First-principles data

Calculations on β-zirconium monosilicide (space group Cmcm, #63) with r²SCAN, Reuss's bound at 300 K yield a BR (300 K, r2SCAN) of 144.1 GPa.
Calculations on GeRuV₂ (space group Ama2, #40) with DFT-r2SCAN yield an average volume per atom of 13 A^3/atom.
Calculations on AlBN₂ (space group Pmc2₁, #26) with DFT-HSE06 yield a total magnetic moment per atom of 0.0 Bohr magnetons per atom.
With r²SCAN+rVV10, we obtain for sulvanite-type copper tantalum selenide (space group P-43m, #215) a density of 6.45 g/cm³, an E_compound − E_competing phases of -67 meV atom⁻¹ and a cohesive energy Ec of 4.51 eV per atom.
Calculations on iron monosilicide (space group Pm-3m, #221) with DFT-HSE06 yield a calculated E_gap of 0.0 eV. As measured, FeSi (cubic) has a band gap of 0.06 eV (approximate, at or below 100 K; gap disappears on warming).
With r²SCAN, with independent particles, we obtain for Sr5Nb4O15 (space group P-3m1) (gap: own, wavelength: 450, height: 90) a n_max at 450 nm of 2.40.
With r²SCAN+rVV10, we obtain for the (102) surface of BeSnP2 (space group I-42d) a surface energy per unit area of 1.2 J/m2.
With DFT-HSE06, we obtain for AlHf₂N MAX phase (space group P6₃/mmc, #194) a total magnetic moment per atom of 0.0 Bohr magnetons per atom.